VCr2C2 (Cmcm), (010) surface, ending in half a plane of C over half a plane of C and 2 Cr by r2SCAN -> electron work function 5.16 eV
NbGe2 (P6222), (0001) surface, ending in NbGe2 over NbGe2 by r2SCAN -> electron work function 4.31 eV